Simulation summary

crystal, symmetry, system, method, result
InGa3Te2Se2, P3m1, "As-for-Se substitution (site 1 of 2), 25% As substitution", PBE+D3(BJ), computed gap between filled and empty levels 0.000 eV
InGaY2N4, P-42m, "neutral H interstitial, 32-atom cell", DFT (PBE), largest shift of a host atom 0.233 Å